When Al2BP2As [I-4m2] is calculated with r2SCAN+D3(BJ), the mh* (harmonic average over directions) is 0.302 mₑ. When NaLi2TlI4 [Cmmm] is calculated with LDA, the mh* (harmonic average over directions) is 0.906 mₑ and the highest Γ-point phonon frequency of the simulation cell is 215.1 cm-1. We ran r2SCAN+rVV10 on MgPb3Sn2Te6 [C2/m] and found that its mh* (harmonic average over directions) is 0.124 mₑ. When CaAl2S4 [P-42m] is calculated with LDA (remark: doubtful), the mh* (harmonic average over directions) is 1.059 mₑ. When CaPbCl4 [P4/mmm] is calculated with optB88-vdW, the mh* (harmonic average over directions) is 1.225 mₑ, the G_VRH is 11.08 GPa, the E_VRH is 30.47 GPa, the elastic modulus C11 is 55.14 GPa and the elastic modulus C12 is 42.81 GPa. We ran LDA on MgZn4SeTe4 [Imm2] and found that its mh* (harmonic average over directions) is 0.231 mₑ. We ran HSE06 on GeSi4C5 [Imm2] (remark: doubtful) and found that its mh* (harmonic average over directions) is 0.506 mₑ. When SrCa2S3 [P-3m1] is calculated with optB88-vdW, the mh* (harmonic average over directions) is 0.497 mₑ. We ran r2SCAN on KCuC2 [P4/mmm] and found that its mh* (harmonic average over directions) is 1.013 mₑ. We ran HSE06 on CdPb2SeTe2 [I-4m2] (remark: doubtful) and found that its mh* (harmonic average over directions) is 1.180 mₑ. We ran PBEsol on BaSrCl4 [P4/mmm] ((1,1) superlattice) (remark: doubtful: two programs disagree under PBEsol) and found that its mh* (harmonic average over directions) is 1.074 mₑ. When Al2NP [Pmn21] is calculated with r2SCAN+D4 (remark: doubtful), the mh* (harmonic average over directions) is 0.413 mₑ. We ran MS-B86bl on BaMg2SbBi [P3m1] and found that its mh* (harmonic average over directions) is 0.187 mₑ. We ran PBEsol on Sr3As2 [P-3m1] and found that its mh* (harmonic average over directions) is 0.254 mₑ, its G_VRH is 17.54 GPa, its E_VRH is 45.30 GPa, its elastic modulus C11 is 67.87 GPa, its elastic modulus C12 is 31.02 GPa and its elastic modulus C13 is 29.45 GPa. When CsNO2 [Cm] is calculated with r2SCAN (remark: doubtful), the mh* (harmonic average over directions) is 3.618 mₑ. We ran r2SCAN on Ba2AgN [R3m] and found that its mh* (harmonic average over directions) is 0.762 mₑ. We ran r2SCAN on Pb5HgSe3Te3 [P3m1] and found that its mh* (harmonic average over directions) is 0.309 mₑ. We ran LDA+U on Na2Ge2O5 [C2/m] (remark: doubtful) and found that its mh* (harmonic average over directions) is 2.540 mₑ. We ran HSE06 on In4BP3Sb2 [Cm] and found that its mh* (harmonic average over directions) is 0.136 mₑ. We ran PBEsol+D3(BJ) on RbHgBiBr6 [P312] (remark: doubtful) and found that its mh* (harmonic average over directions) is 3.071 mₑ. When Cs2PbBrCl2I [Imm2] is calculated with r2SCAN, the mh* (harmonic average over directions) is 0.388 mₑ and the highest Γ-point phonon frequency of the simulation cell is 172.8 cm-1. When Al4C2SSe [I-4] is calculated with PBEsol, the mh* (harmonic average over directions) is 0.433 mₑ, the G_VRH is 63.56 GPa, the E_VRH is 160.2 GPa, the elastic modulus C11 is 169.3 GPa and the elastic modulus C12 is 78.73 GPa. When Sr2AgAs [R-3m] is calculated with r2SCAN, the mh* (harmonic average over directions) is 1.461 mₑ. We ran r2SCAN on SrSbPO6 [P312] (remark: doubtful) and found that its mh* (harmonic average over directions) is 5.114 mₑ. When CuTaN2 [R-3m] is calculated with rSCAN, the mh* (harmonic average over directions) is 0.779 mₑ. When MgZn4HgSe4Te2 [Cm] is calculated with r2SCAN, the mh* (harmonic average over directions) is 0.268 mₑ, the highest Γ-point phonon frequency of the simulation cell is 257.8 cm-1 and the mixing energy relative to MgZn5Se4Te2 and MgHg5Se4Te2 in the P31m structure is 5.595 meV/atom. We ran MS2 on GaAl2N3 [I-4m2] (-3% biaxial strain parallel to (001), zero out-of-plane strain) (remark: doubtful) and found that its mh* (harmonic average over directions) is 0.595 mₑ. We ran optB88-vdW on Cs4Na2Li2Te3Se [Fmm2] and found that its mh* (harmonic average over directions) is 0.880 mₑ. We ran AK13 on SnCd2Hg2Se5 [I-4m2] (remark: doubtful) and found that its mh* (harmonic average over directions) is 4.262 mₑ. When LiNa3I4 [I-42m] is calculated with MS-B86bl, the mh* (harmonic average over directions) is 1.412 mₑ. When KAg3SnSe4 [P-43m] is calculated with PBEsol+SOC (remark: doubtful), the mh* (harmonic average over directions) is 0.692 mₑ. When Cu2MgSiTe4 [I-42m] is calculated with SCAN+rVV10, the mh* (harmonic average over directions) is 0.235 mₑ.